Q: What does HSE06 on a learned potential's paths give for Zn_{i} migration in ordered Cd0.25Zn0.75Se in P-43m (ion charge: 2, path: the easiest)?
A: The activation energy for migration is 0.80 eV.

Q: What does HSE06 give for Mn migration by the interstitial mechanism in Ga2O3 (β-phase, charge +3, unpaired electrons: 4) (remark: this method missed its lab check)?
A: The diffusion barrier along [0 1 0] is 0.57 eV.

Task: estimate the HSE06 result for Ru_{i} migration in HfSiO4 in I41/amd (zircon-type, charge state +1, unpaired electrons: 1) (remark: If the spin changes on the way, to 3 unpaired electrons, the barrier in r2SCAN could be as low as 1.05 eV; If the spin changes on the way, to 3 unpaired electrons, the barrier in HSE06 could be as low as 1.08 eV).
Answer: migration energy barrier along the [0 0 1] direction 1.44 eV

Task: estimate the RPA+ on r2SCAN's orbitals result for Pt_{i} migration in GaSb (charge state 0).
Answer: 3D migration barrier 0.52 eV

Task: estimate the r²SCAN result for F migration by the vacancy mechanism in In2O3 (bixbyite, on O's site, paired with a vacancy of O, charge +3) (remark: The guest and the vacancy have formal charges of one sign, so they may repel, and be kept together only by the definition; this method missed its lab check).
Answer: 3D migration barrier 1.07 eV

Q: What does HSE06 give for tellurium-vacancy-assisted migration of tellurium-site chlorine in CdTe (charge state +1) (remark: The lowest form's or the saddle's largest moves, in the smaller cell and then in HSE06, add up to over 0.8 Å, so HSE06's value is less sure; this method missed its lab check)?
A: The 3D migration barrier is 1.59 eV.

Q: What does r²SCAN give for Ge migration by the interstitial mechanism in TiO2 (anatase, charge +4) (remark: this method missed its lab check)?
A: The 3D migration barrier is 1.33 eV.

Q: What does r²SCAN give for oxygen-vacancy-assisted migration of oxygen-site carbon in Al2O3 in C2/m (θ-phase, charge state -2) (remark: At the highest saddle the closed shell isn't the lowest electronic state)?
A: The migration energy barrier along the [0 1 0] direction is 4.02 eV, the highest transition state energy for dopant hopping is 2.99 eV, the upper limit on E_mig for (1 0 0) in-plane diffusion is 4.44 eV and the upper limit of the migration energy for three-dimensional diffusion is 5.02 eV.

Task: estimate the HSE06 on a learned potential's paths result for copper vacancy (V_{Cu}) diffusion in chalcopyrite GaCuSe2 (ion charge: 1, path: the easiest).
Answer: activation energy for migration 0.94 eV

Task: estimate the HSE06 result for Ge_{i} migration in ZnTe (charge state 0) (remark: The lowest form's or the saddle's largest moves, in the smaller cell and then in HSE06, add up to over 0.8 Å, so HSE06's value is less sure; this method missed its lab check).
Answer: 3D migration barrier 0.44 eV

Task: estimate the HSE06 result for Zn migration by the interstitial mechanism in Y2O3 in Ia-3 (bixbyite, charge +2).
Answer: 3D migration barrier 0.81 eV

Task: estimate the RPA+ on HSE06's orbitals result for fluorine vacancy (V_{F}) diffusion in YF3 (orthorhombic, charge state +1) (remark: not checked against measurements).
Answer: activation energy for one nearest-neighbor hop (2.51 Å) 0.12 eV

Q: What does r²SCAN give for Fe_{i} migration in GaN (charge state +1, unpaired electrons: 3)?
A: The migration energy barrier E_m parallel to the (0 0 1) plane is 0.83 eV and the upper limit of the migration energy for three-dimensional diffusion is 1.44 eV.

Task: estimate the r2SCAN on a learned potential's paths result for Ca_{i} migration in Hf7Ca2O16 in R-3 (ion charge: 2, path: the easiest).
Answer: activation energy for migration 1.47 eV

Task: estimate the r²SCAN result for Ni migration by the interstitial mechanism in Si2N2O in Cmc21 (orthorhombic, charge 0).
Answer: migration energy barrier along the [0 0 1] direction 0.66 eV and upper limit on E_mig for (1 0 0) in-plane diffusion 2.04 eV

Task: estimate the RPA+ on HSE06's orbitals result for Al migration by the interstitial mechanism in BN (hexagonal, charge +3) (remark: this method missed its lab check).
Answer: energy barrier for diffusion within the (0 0 1) plane 0.50 eV

Task: estimate the HSE06 result for oxygen-vacancy-assisted migration of oxygen-site carbon in ZrO2 in P21/c (monoclinic, charge state 0).
Answer: migration energy barrier along the [0 1 0] direction 2.53 eV and highest transition state energy for dopant hopping 2.53 eV

Task: estimate the RPA+ on r2SCAN's orbitals result for calcium vacancy (V_{Ca}) diffusion in CaS (rock-salt, charge state -2) (remark: not checked against measurements).
Answer: activation energy for one nearest-neighbor hop (4.03 Å) 1.96 eV

Q: What does r²SCAN give for Ru_{i} migration in ZrSiO4 in I41/amd (zircon-type, charge state +1, unpaired electrons: 1) (remark: If the spin changes on the way, to 3 unpaired electrons, the barrier in r2SCAN could be as low as 1.00 eV; If the spin changes on the way, to 3 unpaired electrons, the barrier in HSE06 could be as low as 1.02 eV)?
A: The migration barrier at least along [0 0 1] is 1.38 eV and the upper limit of the migration energy for three-dimensional diffusion is 3.21 eV.

Task: estimate the r²SCAN result for B_{i} migration in ordered In0.5Ga0.5As in P-4m2 (ordered zinc-blende, charge state +1).
Answer: migration energy barrier E_m parallel to the (0 0 1) plane 1.01 eV and upper limit of the migration energy for three-dimensional diffusion 1.48 eV

Q: What does HSE06 give for arsenic-vacancy-assisted migration of arsenic-site sulfur in AlAs (charge state +2) (remark: The guest and the vacancy have formal charges of one sign, so they may repel, and be kept together only by the definition)?
A: The 3D migration barrier is 2.33 eV and the highest transition state energy for dopant hopping is 2.03 eV.

Q: What does r²SCAN give for Mg_{i} migration in HfO2 (monoclinic, charge state +2) (remark: this method missed its lab check)?
A: The energy barrier for diffusion within the (-1 0 2) plane is 2.73 eV.

Task: estimate the r2SCAN on a learned potential's paths result for Zn_{i} migration in ZnAs2 in P21/c (path: the easiest).
Answer: activation energy for migration 0.50 eV

Q: What does CCSD(T) embedded in RPA+ give for Cu_{i} migration in TiSrO3 (tetragonal, charge state +2, unpaired electrons: 1) (remark: this method missed its lab check)?
A: The 3D migration barrier is 1.98 eV.

Q: What does RPA+ on r2SCAN's orbitals give for silicon-vacancy-assisted migration of silicon-site phosphorus in SiC (3C, charge state +1) (remark: In r2SCAN the search met a form with two or more host atoms on other elements' sites, 3.4 eV under the path's top; The program warned of excitonic_instability at the lowest form or on the highest hop, so an electronic state may not be the lowest; At the highest saddle the closed shell isn't the lowest electronic state; If the spin changes on the way, to 2 unpaired electrons, the barrier in r2SCAN could be as low as 5.68 eV; If the spin changes on the way, to 2 unpaired electrons, the barrier in HSE06 could be as low as 6.40 eV; r2SCAN's gap at that k-point is only 0.21 eV in one structure, and the RPA is unsure at small gaps; this method missed its lab check)?
A: The 3D migration barrier is 6.57 eV.

Q: What does HSE06 give for Ti_{i} migration in AlLaO3 in R-3c (rhombohedral, charge state +4) (remark: In r2SCAN a form with the displaced host atom further from the guest, or the host further rearranged, lies up to 0.3 eV below the lowest compact form)?
A: The 3D migration barrier is 2.42 eV.

Task: estimate the r²SCAN result for arsenic-vacancy-assisted migration of arsenic-site tellurium in GaAs (charge state +2) (remark: The guest and the vacancy have formal charges of one sign, so they may repel, and be kept together only by the definition; The lowest form's or the saddle's largest moves, in the smaller cell and then in HSE06, add up to over 0.8 Å, so HSE06's value is less sure; this method missed its lab check).
Answer: 3D migration barrier 2.77 eV

Q: What does RPA+ on HSE06's orbitals give for Fe migration by the interstitial mechanism in MoS2 (bulk 2H, charge +1, unpaired electrons: 3) (remark: The program warned of gap_may_close; this method missed its lab check)?
A: The energy barrier for diffusion within the (0 0 1) plane is 0.35 eV.

Task: estimate the RPA+ on HSE06's orbitals result for oxygen-vacancy-assisted migration of oxygen-site fluorine in MgO (charge state +3) (remark: The guest and the vacancy have formal charges of one sign, so they may repel, and be kept together only by the definition; this method missed its lab check).
Answer: 3D migration barrier 1.56 eV

Q: What does CCSD(T) embedded in RPA+ give for scandium vacancy (V_{Sc}) diffusion in Sc2O3 (bixbyite, charge state -3) (remark: not checked against measurements)?
A: The migration barrier for the second-shortest hop (3.26 Å) is 2.89 eV.

Task: estimate the r²SCAN result for Ca_{i} migration in AlN (charge state +2) (remark: this method missed its lab check).
Answer: energy barrier for diffusion within the (0 0 1) plane 0.72 eV

Q: What does r²SCAN give for Ar_{i} migration in Cu2O in Pn-3m (cuprite, charge state 0)?
A: The 3D migration barrier is 0.10 eV.